Simulation summary

Task: estimate the DD-r²SCANH result for AlMgLiF₆ (P321).
Answer: minimum direct energy gap less the fundamental gap with the dielectric-dependent hybrid DD-r²SCANH 0.00 eV

Task: estimate the r2SCAN meta-GGA result for Ir₂AlO₆ (P4₂/mnm).
Answer: cell volume per atom 10.0 Å3/atom

Q: What does r2SCAN meta-GGA give for Ca3LaO4 (I4132)?
A: The ρ is 4.56 g/cc, the formation energy with respect to competing phases is 89 meV per atom, the cohesive energy Ec is 5.79 eV atom⁻¹ and the density of states at the Fermi level is 0.25 per eV per atom.

Q: What does r²SCAN+U give for V₂HgO₆ (C2/m)?
A: The shear modulus μ is 21 GPa and the modulus of elasticity is 52 GPa.

Task: estimate the r²SCANh result for TiIn₂O₅ (Pnma).
Answer: cell volume per atom 11.8 Å3/atom

Q: What does r2SCAN meta-GGA give for Os₃CoTa₃TiSb₄(0001) surface (R3m) (non-spin-polarized) (remark: may be polar)?
A: The specific surface energy is 1.98 J m-2.

Task: estimate the r2SCAN meta-GGA result for NiNb₂(1 1 1) surface (Fmmm) (non-spin-polarized).
Answer: specific surface energy 2.60 J m-2

Q: What does r²SCAN+rVV10 give for SnPt₂S₆ (P-3m1) (temperature: 300)?
A: The κL along the highest-κ direction at 300 K (r2SCAN, BTE) is 67.94 W/m-K, the mean κ_lat at 300 K with no phonon–isotope scattering (r2SCAN phonon BTE) is 46.72 W/m-K, the four-phonon contribution to the total scattering rate of heat-carrying phonons at 300 K (BTE, r2SCAN) is 4.6 %, the Λ50 at 300 K (phonon BTE, r2SCAN) is 150.5 nm, the r2SCAN-BTE κl ∥ a at 300 K is 67.94 W/m-K and the lattice thermal cond. κ_latt ∥ b (T = 300 K, r2SCAN, Boltzmann eq.) is 67.94 W/m-K.

Q: What does r2SCAN meta-GGA give for HfCu4Si2 (P42/mnm)?
A: The cell volume per atom is 13.3 Å3/atom.

Task: estimate the Boltzmann equation in r²SCAN+rVV10 result for Re₂SeS₃ (P-1).
Answer: relative coherence contribution to the lattice thermal conductivity at 300 K (BTE, r2SCAN) 0.00 %, mean fractional phonon linewidth ⟨Γ/ω⟩ at T = 300 K from vdW-corrected r²SCAN 0.3 % and average lattice thermal conductivity at 300 K from the Boltzmann transport equation with r2SCAN 34.85 W/m-K

Q: What does r2SCAN meta-GGA give for PdNi₃O₈ (R-3m) (temperature: 300)?
A: The κL along the highest-κ direction at 300 K (r2SCAN, BTE) is 94.30 W/m-K, the mean κ_lat at 300 K with no phonon–isotope scattering (r2SCAN phonon BTE) is 94.43 W/m-K, the four-phonon contribution to the total scattering rate of heat-carrying phonons at 300 K (BTE, r2SCAN) is 2.0 %, the Λ50 at 300 K (phonon BTE, r2SCAN) is 193.8 nm, the r2SCAN-BTE κl ∥ a at 300 K is 78.96 W/m-K and the lattice thermal cond. κ_latt ∥ b (T = 300 K, r2SCAN, Boltzmann eq.) is 78.96 W/m-K.

Experiment gives WO3 (P21/c) a band gap of 2.7 eV.
Q: What does HSE06 hybrid DFT give for WO3 (R3c)?
A: The calculated band gap is 3.53 eV.